Simulation summary

Y6WO12 [R-3], -2.4% uniaxial strain along [0001]
functional: HSE06
theoretical minimum vertical band gap: 4.743 eV
E(ε) − E(0): 5.722 meV atom⁻¹
applied uniaxial stress (σ > 0 for tension): -5.796 GPa

In2BiSbS2 [Cm], ε = -3% along [010], all other strain components zero
functional: rVV10
theoretical minimum vertical band gap: 0.429 eV

Zn6Te5S [Cm]
functional: M05-2X
theoretical minimum vertical band gap: 4.343 eV

Li4OBr2 [I4/mmm], under uniaxial strain of +2.25% in the [110] direction
functional: HSE06
theoretical minimum vertical band gap: 6.130 eV
E(ε) − E(0): 1.433 meV atom⁻¹
applied uniaxial stress (σ > 0 for tension): 1.345 GPa

Cd2Zn5S7 [R3m]
functional: HSE12s
theoretical minimum vertical band gap: 2.681 eV

ScInZnSe3 [Cmcm]
functional: HSE06
theoretical minimum vertical band gap: 2.065 eV
mh* (harmonic average over directions): 0.702 m_e

ScAuGe [F-43m], under uniaxial strain of +0.8% in the [111] direction
functional: HSE06
theoretical minimum vertical band gap: 1.201 eV

ZnLuGaSe2STe [P1]
functional: optB88-vdW
theoretical minimum vertical band gap: 2.056 eV

SbS2 [C2/m]
functional: DD-r2SCANH
theoretical minimum vertical band gap: 1.328 eV

half-Heusler TiPtGe [F-43m], under uniaxial strain of -0.75% in the [110] direction
functional: evGW@r2SCAN
theoretical minimum vertical band gap: 2.353 eV

Sr2SbBr [P4/mmm]
functional: revM11
theoretical minimum vertical band gap: 4.497 eV

Cs2TaBiO6 [Fm-3m]
functional: HSE06
remark: doubtful
theoretical minimum vertical band gap: 0.925 eV

InGa3Te2Se2 [R3m], biaxially strained by -1% in the (0001) plane
functional: DD-r2SCANH+SOC
theoretical minimum vertical band gap: 0.917 eV

Ga5P3Sb2 [R3m], biaxially strained by +3% in the (11-20) plane
functional: HISS
theoretical minimum vertical band gap: 0.264 eV
E(ε) − E(0): 22.72 meV atom⁻¹
average in-plane stress (tensile positive): 5.016 GPa

LiAuF4 [I4/mcm]
functional: DD-RSH-CAM
theoretical minimum vertical band gap: 7.711 eV

Sr2HgO2Cl2 [C2/m], biaxially strained by +1% in the (001) plane
functional: AM05
theoretical minimum vertical band gap: 3.768 eV

wolframite-type GaTaO4, under uniaxial strain of -1% in the [100] direction
functional: DD-RSH-CAM
theoretical minimum vertical band gap: 6.626 eV

YBS3 [C2/m]
functional: B3LYP+SOC
theoretical minimum vertical band gap: 3.136 eV

LuSi2TaO8 [I-4m2], fixed LaSi2TaO8 cell
functional: B1WC
theoretical minimum vertical band gap: 4.643 eV

AgZnPO4 [I-4]
functional: DD-r2SCANH
theoretical minimum vertical band gap: 6.358 eV

Cd5ZnS3Se3 [R3]
functional: HSE06
theoretical minimum vertical band gap: 1.721 eV

SrYAgS2Se [Cmcm]
functional: CAM-B3LYP
theoretical minimum vertical band gap: 5.348 eV

LiCdPSe4 [I-4]
functional: HSE06
theoretical minimum vertical band gap: 3.139 eV

InSb2S [P-1], on the lattice of InSb2Se
functional: B3PW91
theoretical minimum vertical band gap: 1.461 eV

SO3 [P21/c], +2.25% biaxial strain in the (001) plane, other dimensions held
functional: DD-RSH-CAM
theoretical minimum vertical band gap: 11.01 eV

CsIF6 [R-3], biaxially strained by +2% in the (10-10) plane
functional: LDA
theoretical minimum vertical band gap: 4.044 eV

In2AlP2As [I-4m2], (001) biaxial strain, ε∥ = +1.6%, ε⊥ = 0
functional: M06-SX
theoretical minimum vertical band gap: 1.632 eV

Cs2Li2ThO4 [C2/m]
functional: r²SCAN
theoretical minimum vertical band gap: 4.204 eV

B4 MgSe, biaxially strained by -2.4% in the (10-10) plane
functional: RS-DDH
theoretical minimum vertical band gap: 4.110 eV
experimental value: unstrained MgSe (zinc blende, F-43m): band gap = 4.05 eV (300 K)

Zr2N2O [I4/mmm]
functional: HSE06
theoretical minimum vertical band gap: 3.066 eV

B5N4P [I-4]
functional: r2SCAN+rVV10
theoretical minimum vertical band gap: 4.100 eV

GaVO4 [Cmcm]
functional: PBEsol
theoretical minimum vertical band gap: 3.232 eV